Relaxed structures from a DFT study of these cases:
- MoO2Cl2 adsorbed on a full inhibitor layer of benzaldehyde (bound by benzaldehyde → benzaldehyde*; 2.2 per nm²) on bare TiN(100)
- the reaction MoO2Cl2 → MoO2Cl* + Cl* at a full inhibitor layer of benzaldehyde (bound by benzaldehyde → benzaldehyde*; 2.2 per nm²) on bare TiN(100)
- MoO2Cl2 adsorbed on a full inhibitor layer of benzaldehyde (bound by benzaldehyde → benzaldehyde*; 2.2 per nm²), less one molecule per cell, on bare TiN(100)
- the reaction MoO2Cl2 → MoO2Cl* + Cl* at a full inhibitor layer of benzaldehyde (bound by benzaldehyde → benzaldehyde*; 2.2 per nm²), less one molecule per cell, on bare TiN(100)

They can include metastable forms and reference structures, such as a clean host or a free molecule. Learned potentials proposed many of the starting structures, and made any amorphous part.

A slab (C28H24N80O4Ti80, net moment 0.7 μB), relaxed in r2SCAN+rVV10 with the first 80 atoms held:
216
Lattice="13.3585 0 0 0 13.3585 0 0 0 25" pbc="T T F"
N 0 0 6
N 6.679 0 6
Ti 4.676 0.668 6
Ti 11.355 0.668 6
N 2.672 1.336 6
N 9.351 1.336 6
Ti 0.668 2.004 6
Ti 7.347 2.004 6
N 5.343 2.672 6
N 12.023 2.672 6
Ti 3.34 3.34 6
Ti 10.019 3.34 6
N 1.336 4.008 6
N 8.015 4.008 6
Ti 6.011 4.676 6
Ti 12.691 4.676 6
N 4.008 5.343 6
N 10.687 5.343 6
Ti 2.004 6.011 6
Ti 8.683 6.011 6
N 0 6.679 6
N 6.679 6.679 6
Ti 4.676 7.347 6
Ti 11.355 7.347 6
N 2.672 8.015 6
N 9.351 8.015 6
Ti 0.668 8.683 6
Ti 7.347 8.683 6
N 5.343 9.351 6
N 12.023 9.351 6
Ti 3.34 10.019 6
Ti 10.019 10.019 6
N 1.336 10.687 6
N 8.015 10.687 6
Ti 6.011 11.355 6
Ti 12.691 11.355 6
N 4.008 12.023 6
N 10.687 12.023 6
Ti 2.004 12.691 6
Ti 8.683 12.691 6
Ti 0 0 8.112
Ti 6.679 0 8.112
N 4.676 0.668 8.112
N 11.355 0.668 8.112
Ti 2.672 1.336 8.112
Ti 9.351 1.336 8.112
N 0.668 2.004 8.112
N 7.347 2.004 8.112
Ti 5.343 2.672 8.112
Ti 12.023 2.672 8.112
N 3.34 3.34 8.112
N 10.019 3.34 8.112
Ti 1.336 4.008 8.112
Ti 8.015 4.008 8.112
N 6.011 4.676 8.112
N 12.691 4.676 8.112
Ti 4.008 5.343 8.112
Ti 10.687 5.343 8.112
N 2.004 6.011 8.112
N 8.683 6.011 8.112
Ti 0 6.679 8.112
Ti 6.679 6.679 8.112
N 4.676 7.347 8.112
N 11.355 7.347 8.112
Ti 2.672 8.015 8.112
Ti 9.351 8.015 8.112
N 0.668 8.683 8.112
N 7.347 8.683 8.112
Ti 5.343 9.351 8.112
Ti 12.023 9.351 8.112
N 3.34 10.019 8.112
N 10.019 10.019 8.112
Ti 1.336 10.687 8.112
Ti 8.015 10.687 8.112
N 6.011 11.355 8.112
N 12.691 11.355 8.112
Ti 4.008 12.023 8.112
Ti 10.687 12.023 8.112
N 2.004 12.691 8.112
N 8.683 12.691 8.112
Ti 4.666 0.647 10.245
Ti 11.346 0.649 10.243
N 2.681 1.336 10.244
N 9.358 1.335 10.242
Ti 0.689 2.003 10.206
Ti 7.366 2.009 10.208
N 5.342 2.664 10.242
N 12.021 2.665 10.242
Ti 3.334 3.348 10.222
Ti 10.008 3.354 10.217
Ti 5.995 4.683 10.243
Ti 12.676 4.684 10.229
Ti 2.017 5.98 10.21
Ti 8.691 5.994 10.237
N 13.353 6.676 10.242
Ti 4.668 7.333 10.228
Ti 11.328 7.333 10.234
N 2.666 8.015 10.235
Ti 0.649 8.681 10.224
Ti 7.342 8.691 10.213
N 12.016 9.347 10.244
Ti 3.37 10.041 10.206
Ti 10.033 10.037 10.247
N 1.335 10.687 10.233
N 8.016 10.687 10.249
Ti 6.008 11.354 10.225
Ti 12.668 11.37 10.226
Ti 2.023 12.692 10.234
Ti 8.703 12.676 10.246
N 0.007 0.001 10.255
N 6.688 0 10.252
N 1.329 4.005 10.254
N 8.007 4.013 10.262
N 4.007 5.34 10.276
N 10.684 5.341 10.277
N 6.677 6.676 10.252
N 9.344 8.017 10.259
N 5.342 9.347 10.258
N 4.015 12.024 10.272
N 10.689 12.023 10.283
Ti 5.36 2.674 12.244
Ti 12.038 2.671 12.24
N 10.029 3.31 12.241
Ti 13.336 6.683 12.228
Ti 2.663 8.006 12.207
Ti 1.349 10.687 12.208
Ti 0.014 0.029 12.298
Ti 6.69 0.029 12.285
Ti 2.673 1.325 12.307
Ti 9.35 1.333 12.3
N 0.669 1.996 12.261
N 7.346 2.003 12.261
N 3.35 3.317 12.253
N 1.981 6.048 12.275
N 8.664 6.043 12.298
Ti 6.643 6.693 12.263
Ti 9.324 8.008 12.293
N 7.337 8.673 12.258
Ti 12.017 9.343 12.261
N 3.299 10.004 12.272
N 10.027 10.007 12.348
Ti 8.016 10.673 12.303
N 6.037 11.365 12.265
N 12.72 11.354 12.323
N 2.024 12.664 12.345
N 4.686 0.666 12.395
N 11.367 0.687 12.365
Ti 1.317 3.981 12.355
Ti 8.011 3.992 12.374
N 5.995 4.679 12.395
N 12.685 4.68 12.381
N 4.641 7.337 12.37
N 11.342 7.338 12.394
N 0.672 8.681 12.371
Ti 5.358 9.345 12.364
N 8.69 12.68 12.35
Ti 3.982 5.311 12.527
Ti 10.693 5.317 12.518
Ti 4.045 12.024 12.493
Ti 10.718 12.035 12.505
H 12.841 10.267 14.316
O 10.325 4.89 14.376
O 3.481 4.989 14.376
O 4.332 11.602 14.386
O 10.838 12.029 14.436
C 2.201 4.62 14.59
C 9.036 4.567 14.583
C 4.627 10.318 14.611
C 9.149 2.027 14.783
H 10.23 2.015 14.835
C 2.512 2.117 14.79
H 3.587 2.225 14.827
C 1.711 3.323 14.82
C 8.469 3.307 14.815
H 1.517 5.436 14.843
H 8.389 5.412 14.801
H 3.771 9.673 14.835
C 5.884 9.731 14.81
C 7.175 10.395 14.795
C 8.436 0.84 14.913
C 1.936 0.861 14.904
H 0.462 8.077 14.939
C 8.348 9.665 14.918
H 7.207 11.474 14.87
H 8.992 13.269 14.943
C 0.535 0.698 14.981
C 7.034 0.818 15.01
C 8.366 8.261 15.001
H 9.284 10.2 14.984
H 2.582 13.35 14.973
C 0.306 3.127 15.093
C 7.051 3.252 15.091
C 5.928 8.308 15.055
C 13.119 1.866 15.172
C 6.379 2.059 15.187
C 7.111 7.617 15.151
H 9.292 7.735 15.216
H 4.992 7.78 15.206
C 12.501 9.736 15.201
H 0.108 13.079 15.191
H 6.492 13.26 15.216
H 13.035 3.996 15.266
H 6.514 4.18 15.258
H 12.071 1.759 15.432
H 7.064 6.568 15.421
H 5.333 2.067 15.471
C 13.077 8.535 15.585
C 10.898 11.586 15.651
C 11.566 10.393 16.039
H 10.318 12.124 16.406
C 12.732 7.938 16.794
H 13.174 6.993 17.085
C 11.263 9.792 17.282
C 11.826 8.584 17.641
H 10.55 10.278 17.94
H 11.559 8.131 18.588

A slab (C28Cl2H24MoN80O6Ti80, net moment 0.8 μB), relaxed in r2SCAN+rVV10 with the first 80 atoms held:
221
Lattice="13.3585 0 0 0 13.3585 0 0 0 27.5" pbc="T T F"
N 0 0 6
N 6.679 0 6
Ti 4.676 0.668 6
Ti 11.355 0.668 6
N 2.672 1.336 6
N 9.351 1.336 6
Ti 0.668 2.004 6
Ti 7.347 2.004 6
N 5.343 2.672 6
N 12.023 2.672 6
Ti 3.34 3.34 6
Ti 10.019 3.34 6
N 1.336 4.008 6
N 8.015 4.008 6
Ti 6.011 4.676 6
Ti 12.691 4.676 6
N 4.008 5.343 6
N 10.687 5.343 6
Ti 2.004 6.011 6
Ti 8.683 6.011 6
N 0 6.679 6
N 6.679 6.679 6
Ti 4.676 7.347 6
Ti 11.355 7.347 6
N 2.672 8.015 6
N 9.351 8.015 6
Ti 0.668 8.683 6
Ti 7.347 8.683 6
N 5.343 9.351 6
N 12.023 9.351 6
Ti 3.34 10.019 6
Ti 10.019 10.019 6
N 1.336 10.687 6
N 8.015 10.687 6
Ti 6.011 11.355 6
Ti 12.691 11.355 6
N 4.008 12.023 6
N 10.687 12.023 6
Ti 2.004 12.691 6
Ti 8.683 12.691 6
Ti 0 0 8.112
Ti 6.679 0 8.112
N 4.676 0.668 8.112
N 11.355 0.668 8.112
Ti 2.672 1.336 8.112
Ti 9.351 1.336 8.112
N 0.668 2.004 8.112
N 7.347 2.004 8.112
Ti 5.343 2.672 8.112
Ti 12.023 2.672 8.112
N 3.34 3.34 8.112
N 10.019 3.34 8.112
Ti 1.336 4.008 8.112
Ti 8.015 4.008 8.112
N 6.011 4.676 8.112
N 12.691 4.676 8.112
Ti 4.008 5.343 8.112
Ti 10.687 5.343 8.112
N 2.004 6.011 8.112
N 8.683 6.011 8.112
Ti 0 6.679 8.112
Ti 6.679 6.679 8.112
N 4.676 7.347 8.112
N 11.355 7.347 8.112
Ti 2.672 8.015 8.112
Ti 9.351 8.015 8.112
N 0.668 8.683 8.112
N 7.347 8.683 8.112
Ti 5.343 9.351 8.112
Ti 12.023 9.351 8.112
N 3.34 10.019 8.112
N 10.019 10.019 8.112
Ti 1.336 10.687 8.112
Ti 8.015 10.687 8.112
N 6.011 11.355 8.112
N 12.691 11.355 8.112
Ti 4.008 12.023 8.112
Ti 10.687 12.023 8.112
N 2.004 12.691 8.112
N 8.683 12.691 8.112
N 6.682 0.002 10.244
Ti 11.369 0.643 10.24
Ti 4.656 0.658 10.233
N 9.363 1.332 10.25
Ti 0.695 1.975 10.232
Ti 7.364 2.015 10.199
N 5.347 2.669 10.238
N 12.029 2.66 10.241
Ti 3.347 3.354 10.227
Ti 10.008 3.35 10.213
Ti 6.006 4.687 10.227
Ti 12.667 4.678 10.229
Ti 2.016 5.987 10.214
Ti 8.704 5.995 10.227
N 6.685 6.684 10.242
Ti 11.339 7.335 10.23
Ti 4.673 7.35 10.222
N 2.66 8.013 10.237
Ti 0.635 8.706 10.217
Ti 7.343 8.704 10.211
Ti 3.344 10.036 10.205
Ti 10.05 10.032 10.238
N 1.329 10.676 10.242
Ti 6.003 11.346 10.217
Ti 12.691 11.362 10.243
N 2.68 1.337 10.267
N 1.33 3.999 10.253
N 8.014 4.016 10.257
N 4.012 5.349 10.259
N 10.687 5.339 10.269
N 13.356 6.679 10.251
N 9.346 8.021 10.251
N 12.017 9.348 10.275
N 5.337 9.351 10.264
N 8.018 10.692 10.25
N 4.008 12.024 10.252
N 10.691 12.023 10.262
Ti 1.992 12.673 10.312
Ti 8.696 12.678 10.253
N -0.001 13.356 10.256
Ti 5.379 2.687 12.249
Ti 12.041 2.664 12.222
N 10.035 3.312 12.247
Ti 6.665 6.707 12.238
Ti 13.332 6.671 12.245
Ti 2.653 7.979 12.215
N 3.317 9.987 12.221
Ti 6.695 0.029 12.266
N 4.703 0.669 12.331
Ti 9.316 1.353 12.298
N 7.351 2.009 12.251
N 3.361 3.338 12.312
Ti 1.346 4.032 12.265
N 1.985 6.02 12.302
N 8.671 6.057 12.292
N 11.334 7.313 12.326
N 4.661 7.36 12.349
Ti 9.341 8.019 12.266
N 0.656 8.633 12.321
N 7.339 8.685 12.269
N 10.006 10.02 12.317
Ti 7.994 10.677 12.303
N 12.684 11.326 12.299
N 6.026 11.373 12.274
N 2.027 12.723 12.301
N 11.369 0.682 12.363
Ti 2.719 1.384 12.378
N 0.676 2.017 12.363
Ti 8.009 4.004 12.373
N 6.019 4.699 12.35
N 12.688 4.668 12.391
Ti 4.036 5.349 12.441
Ti 5.349 9.347 12.406
Ti 4.027 12.015 12.421
Ti 10.665 12.038 12.379
N 8.673 12.691 12.371
Ti 10.69 5.304 12.526
Ti 12.017 9.349 12.47
Ti 1.356 10.632 12.472
Ti 0.026 13.344 12.579
Mo 1.98 12.321 14.299
O 10.318 4.919 14.389
O 3.811 5.308 14.379
O 1.49 10.568 14.428
O 4.128 11.626 14.433
O 0.236 13.151 14.418
O 10.736 12.09 14.468
C 9.022 4.636 14.576
C 4.505 10.33 14.635
C 9.037 2.092 14.83
C 8.406 3.397 14.801
H 2.647 3.664 14.833
C 2.72 4.753 14.849
H 8.389 5.502 14.758
Cl 11.868 9.215 14.774
C 5.796 9.826 14.849
C 7.055 10.546 14.83
H 11.53 0.529 14.927
Cl 2.902 1.208 14.909
H 3.674 9.662 14.856
H 7.034 11.627 14.86
C 8.266 0.941 14.974
C 6.862 0.98 15.002
H 10.114 2.052 14.952
C 6.973 3.407 14.985
C 8.268 9.88 14.951
H 9.188 10.456 14.975
C 6.24 2.248 15.075
H 6.465 4.361 15.085
C 5.908 8.406 15.078
C 8.34 8.48 15.076
H 8.762 13.343 15.083
H 6.271 0.093 15.201
H 2.698 7.406 15.249
H 5 7.825 15.207
C 7.128 7.78 15.211
H 9.3 8 15.247
H 5.173 2.307 15.26
C 11.226 12.897 15.278
C 1.712 5.505 15.503
H 7.13 6.727 15.473
C 1.815 6.908 15.639
H 0.485 3.776 15.91
C 0.574 4.853 16.028
C 0.833 7.62 16.299
H 0.91 8.698 16.375
C 12.953 5.576 16.68
H 10.585 10.648 16.662
C 11.367 12.65 16.691
C 13.082 6.958 16.829
H 12.228 1.237 17.006
H 12.074 5.072 17.063
H 12.307 7.526 17.326
C 10.981 11.439 17.284
C 11.917 0.312 17.48
C 11.142 11.264 18.646
C 12.076 0.129 18.842
H 10.846 10.33 19.109
C 11.686 12.284 19.425
H 12.503 0.916 19.45
H 11.81 12.139 20.491

A slab (C21Cl2H18MoN80O5Ti80), relaxed in r2SCAN+rVV10 with the first 80 atoms held:
207
Lattice="13.3585 0 0 0 13.3585 0 0 0 25" pbc="T T F"
N 0 0 6
N 6.679 0 6
Ti 4.676 0.668 6
Ti 11.355 0.668 6
N 2.672 1.336 6
N 9.351 1.336 6
Ti 0.668 2.004 6
Ti 7.347 2.004 6
N 5.343 2.672 6
N 12.023 2.672 6
Ti 3.34 3.34 6
Ti 10.019 3.34 6
N 1.336 4.008 6
N 8.015 4.008 6
Ti 6.011 4.676 6
Ti 12.691 4.676 6
N 4.008 5.343 6
N 10.687 5.343 6
Ti 2.004 6.011 6
Ti 8.683 6.011 6
N 0 6.679 6
N 6.679 6.679 6
Ti 4.676 7.347 6
Ti 11.355 7.347 6
N 2.672 8.015 6
N 9.351 8.015 6
Ti 0.668 8.683 6
Ti 7.347 8.683 6
N 5.343 9.351 6
N 12.023 9.351 6
Ti 3.34 10.019 6
Ti 10.019 10.019 6
N 1.336 10.687 6
N 8.015 10.687 6
Ti 6.011 11.355 6
Ti 12.691 11.355 6
N 4.008 12.023 6
N 10.687 12.023 6
Ti 2.004 12.691 6
Ti 8.683 12.691 6
Ti 0 0 8.112
Ti 6.679 0 8.112
N 4.676 0.668 8.112
N 11.355 0.668 8.112
Ti 2.672 1.336 8.112
Ti 9.351 1.336 8.112
N 0.668 2.004 8.112
N 7.347 2.004 8.112
Ti 5.343 2.672 8.112
Ti 12.023 2.672 8.112
N 3.34 3.34 8.112
N 10.019 3.34 8.112
Ti 1.336 4.008 8.112
Ti 8.015 4.008 8.112
N 6.011 4.676 8.112
N 12.691 4.676 8.112
Ti 4.008 5.343 8.112
Ti 10.687 5.343 8.112
N 2.004 6.011 8.112
N 8.683 6.011 8.112
Ti 0 6.679 8.112
Ti 6.679 6.679 8.112
N 4.676 7.347 8.112
N 11.355 7.347 8.112
Ti 2.672 8.015 8.112
Ti 9.351 8.015 8.112
N 0.668 8.683 8.112
N 7.347 8.683 8.112
Ti 5.343 9.351 8.112
Ti 12.023 9.351 8.112
N 3.34 10.019 8.112
N 10.019 10.019 8.112
Ti 1.336 10.687 8.112
Ti 8.015 10.687 8.112
N 6.011 11.355 8.112
N 12.691 11.355 8.112
Ti 4.008 12.023 8.112
Ti 10.687 12.023 8.112
N 2.004 12.691 8.112
N 8.683 12.691 8.112
Ti 4.672 0.651 10.234
Ti 11.369 0.661 10.223
N 9.358 1.337 10.247
Ti 7.351 2.008 10.197
N 5.336 2.669 10.245
N 12.018 2.668 10.25
Ti 3.318 3.323 10.238
Ti 10.029 3.343 10.225
N 8.017 4.007 10.248
Ti 6.017 4.673 10.228
Ti 12.674 4.663 10.233
N 4.005 5.341 10.239
Ti 1.991 5.999 10.22
Ti 8.698 5.99 10.207
N 6.682 6.678 10.236
N 13.352 6.672 10.247
Ti 11.347 7.319 10.225
Ti 4.669 7.361 10.212
N 2.666 8.021 10.243
N 9.352 8.017 10.239
Ti 0.654 8.681 10.239
Ti 7.341 8.688 10.227
N 5.347 9.356 10.236
Ti 3.366 10.043 10.218
Ti 10.048 10.034 10.217
N 1.338 10.69 10.243
N 8.018 10.688 10.237
Ti 5.999 11.363 10.225
Ti 12.678 11.379 10.22
Ti 2.013 12.716 10.229
Ti 8.702 12.691 10.227
N 6.686 0 10.255
N 2.673 1.339 10.273
N 1.328 4.007 10.275
N 10.684 5.338 10.274
N 12.026 9.348 10.251
N 4.009 12.026 10.27
N 10.689 12.026 10.268
N 0.005 13.355 10.254
Ti 0.658 2 10.356
N 7.344 2.002 12.238
N 10.009 3.318 12.248
Ti 4.026 5.356 12.23
Ti 6.666 6.693 12.224
Ti 13.331 6.699 12.245
Ti 2.672 8.01 12.244
Ti 9.354 8.011 12.226
Ti 1.351 10.669 12.224
Ti 8.022 10.68 12.221
Ti 6.692 0.02 12.302
N 11.323 0.648 12.303
N 4.7 0.666 12.343
Ti 9.325 1.338 12.294
N 0.692 2.031 12.336
Ti 5.362 2.687 12.26
Ti 7.972 3.995 12.349
N 12.662 4.697 12.333
N 2.01 6.037 12.335
N 8.663 6.052 12.26
N 4.669 7.349 12.33
Ti 5.351 9.329 12.275
Ti 12.031 9.339 12.289
N 3.343 10.005 12.291
N 10.014 10.002 12.298
N 12.703 11.326 12.317
N 6.043 11.358 12.345
N 2.015 12.67 12.31
N 8.68 12.678 12.315
Ti 2.715 1.323 12.422
N 3.359 3.36 12.353
Ti 1.366 4.077 12.409
N 6.009 4.696 12.378
N 11.332 7.331 12.357
N 0.678 8.684 12.384
N 7.36 8.683 12.375
Ti 12.005 2.676 12.489
Ti 4.046 12.019 12.463
Ti 10.698 12.028 12.457
Ti 0.011 13.326 12.512
Ti 10.645 5.311 12.558
Mo 0.415 1.815 14.332
O 13.339 0.023 14.438
O 12.085 2.591 14.399
O 10.066 4.984 14.352
O 3.968 11.788 14.393
O 10.548 11.83 14.385
C 8.788 4.623 14.567
H 12.526 10.272 14.662
C 9.068 2.113 14.801
C 8.286 3.33 14.8
H 8.11 5.449 14.813
H 5.863 10.188 14.775
C 7.042 0.734 14.898
C 8.449 0.876 14.882
Cl 2.763 1.269 14.901
H 10.146 2.195 14.889
Cl 1.282 4.19 14.867
H 9.085 0.001 14.954
C 6.867 3.16 15.017
H 0.19 8.016 14.964
C 5.217 9.334 14.963
C 11.923 9.417 14.96
C 3.281 10.86 14.993
C 6.279 1.917 15.063
H 6.824 7.92 15.065
C 9.96 10.902 15.08
H 6.583 13.127 15.097
H 6.26 4.045 15.177
C 5.753 8.065 15.177
C 12.502 8.171 15.208
C 3.833 9.576 15.205
H 5.216 1.839 15.268
C 10.567 9.649 15.321
H 2.25 11.086 15.292
C 4.938 6.997 15.542
H 8.965 11.111 15.493
C 3.023 8.475 15.574
H 5.363 6.016 15.715
C 3.562 7.209 15.72
C 11.765 7.133 15.762
H 1.973 8.648 15.781
H 12.213 6.159 15.917
C 9.836 8.584 15.901
H 2.921 6.38 15.998
C 10.425 7.354 16.108
H 8.807 8.758 16.202
H 9.85 6.547 16.544

A slab (C21H18N80O3Ti80, net moment 0.9 μB), relaxed in r2SCAN+rVV10 with the first 80 atoms held:
202
Lattice="13.3585 0 0 0 13.3585 0 0 0 25" pbc="T T F"
N 0 0 6
N 6.679 0 6
Ti 4.676 0.668 6
Ti 11.355 0.668 6
N 2.672 1.336 6
N 9.351 1.336 6
Ti 0.668 2.004 6
Ti 7.347 2.004 6
N 5.343 2.672 6
N 12.023 2.672 6
Ti 3.34 3.34 6
Ti 10.019 3.34 6
N 1.336 4.008 6
N 8.015 4.008 6
Ti 6.011 4.676 6
Ti 12.691 4.676 6
N 4.008 5.343 6
N 10.687 5.343 6
Ti 2.004 6.011 6
Ti 8.683 6.011 6
N 0 6.679 6
N 6.679 6.679 6
Ti 4.676 7.347 6
Ti 11.355 7.347 6
N 2.672 8.015 6
N 9.351 8.015 6
Ti 0.668 8.683 6
Ti 7.347 8.683 6
N 5.343 9.351 6
N 12.023 9.351 6
Ti 3.34 10.019 6
Ti 10.019 10.019 6
N 1.336 10.687 6
N 8.015 10.687 6
Ti 6.011 11.355 6
Ti 12.691 11.355 6
N 4.008 12.023 6
N 10.687 12.023 6
Ti 2.004 12.691 6
Ti 8.683 12.691 6
Ti 0 0 8.112
Ti 6.679 0 8.112
N 4.676 0.668 8.112
N 11.355 0.668 8.112
Ti 2.672 1.336 8.112
Ti 9.351 1.336 8.112
N 0.668 2.004 8.112
N 7.347 2.004 8.112
Ti 5.343 2.672 8.112
Ti 12.023 2.672 8.112
N 3.34 3.34 8.112
N 10.019 3.34 8.112
Ti 1.336 4.008 8.112
Ti 8.015 4.008 8.112
N 6.011 4.676 8.112
N 12.691 4.676 8.112
Ti 4.008 5.343 8.112
Ti 10.687 5.343 8.112
N 2.004 6.011 8.112
N 8.683 6.011 8.112
Ti 0 6.679 8.112
Ti 6.679 6.679 8.112
N 4.676 7.347 8.112
N 11.355 7.347 8.112
Ti 2.672 8.015 8.112
Ti 9.351 8.015 8.112
N 0.668 8.683 8.112
N 7.347 8.683 8.112
Ti 5.343 9.351 8.112
Ti 12.023 9.351 8.112
N 3.34 10.019 8.112
N 10.019 10.019 8.112
Ti 1.336 10.687 8.112
Ti 8.015 10.687 8.112
N 6.011 11.355 8.112
N 12.691 11.355 8.112
Ti 4.008 12.023 8.112
Ti 10.687 12.023 8.112
N 2.004 12.691 8.112
N 8.683 12.691 8.112
Ti 11.339 0.645 10.231
Ti 4.677 0.654 10.244
N 2.678 1.336 10.247
N 9.352 1.338 10.239
Ti 0.676 2.001 10.22
Ti 7.35 2.006 10.205
N 12.021 2.663 10.237
Ti 3.35 3.345 10.246
Ti 10.01 3.349 10.209
N 1.33 4.008 10.246
N 8.009 4.01 10.247
Ti 6.007 4.683 10.247
Ti 12.662 4.688 10.231
Ti 2.01 6.006 10.239
Ti 8.704 5.992 10.216
N 6.683 6.679 10.246
N 13.356 6.675 10.25
Ti 11.344 7.329 10.232
Ti 4.659 7.351 10.203
N 2.664 8.018 10.241
N 9.347 8.018 10.246
Ti 0.662 8.674 10.238
Ti 7.332 8.686 10.232
N 12.026 9.343 10.248
N 5.348 9.356 10.25
Ti 3.366 10.018 10.213
Ti 10.049 10.037 10.223
N 1.336 10.683 10.237
N 8.014 10.687 10.242
Ti 5.987 11.374 10.224
Ti 12.669 11.356 10.221
Ti 2.035 12.682 10.226
Ti 8.694 12.692 10.229
N 0.007 13.354 10.243
N 6.685 0.002 10.253
N 5.342 2.671 10.253
N 4.007 5.344 10.254
N 10.683 5.338 10.278
N 4.01 12.022 10.28
N 10.686 12.022 10.266
Ti 2.68 1.325 12.245
N 7.344 2.004 12.247
Ti 12.029 2.662 12.22
N 10.028 3.308 12.238
Ti 1.343 3.999 12.237
Ti 9.355 8.009 12.239
N 3.318 10.008 12.249
Ti 1.344 10.683 12.215
Ti 8.025 10.685 12.224
Ti 0.001 13.356 12.23
Ti 6.681 0.035 12.313
Ti 9.346 1.335 12.295
Ti 5.351 2.696 12.276
Ti 7.989 3.992 12.335
Ti 4.008 5.372 12.317
N 8.669 6.046 12.29
Ti 6.666 6.697 12.251
Ti 13.335 6.674 12.25
N 4.673 7.349 12.26
Ti 2.666 8.009 12.297
Ti 5.342 9.328 12.341
Ti 12.035 9.348 12.289
N 10.016 10.004 12.306
N 6.047 11.38 12.294
N 12.712 11.356 12.338
N 8.684 12.678 12.317
N 4.672 0.66 12.387
N 11.364 0.674 12.382
N 0.671 1.999 12.385
N 3.335 3.34 12.41
N 6.012 4.692 12.384
N 12.678 4.662 12.397
N 1.977 6 12.359
N 11.336 7.327 12.362
N 0.672 8.682 12.377
N 7.356 8.695 12.387
Ti 10.701 12.037 12.444
N 2.008 12.682 12.39
Ti 10.662 5.295 12.536
Ti 4.009 11.996 12.525
O 10.165 4.882 14.374
O 4.172 11.437 14.385
O 10.578 11.857 14.405
C 8.878 4.554 14.588
C 4.974 10.389 14.614
H 12.555 10.354 14.709
C 9.101 2.039 14.79
C 8.344 3.277 14.799
H 8.215 5.398 14.798
C 3.262 8.516 14.805
C 4.614 9.053 14.818
H 6.018 10.635 14.836
C 7.049 0.695 14.877
C 8.458 0.814 14.87
H 10.179 2.09 14.903
C 3.044 7.152 14.914
H 2.435 9.213 14.9
H 9.077 13.288 14.94
C 6.919 3.127 15.034
C 4.099 6.213 14.961
H 2.025 6.789 14.998
C 11.975 9.479 14.983
C 9.972 10.899 15.048
C 6.31 1.896 15.066
C 5.658 8.086 15.088
H 0.305 8.168 15.077
H 6.581 13.098 15.099
H 6.329 4.018 15.212
H 3.886 5.176 15.204
C 5.405 6.741 15.154
H 5.247 1.833 15.284
C 12.598 8.261 15.254
H 6.663 8.457 15.26
C 10.598 9.658 15.292
H 6.22 6.072 15.41
H 8.944 11.067 15.397
C 11.878 7.186 15.759
C 9.884 8.553 15.817
H 12.357 6.233 15.947
C 10.512 7.345 16.034
H 8.836 8.679 16.072
H 9.951 6.508 16.428
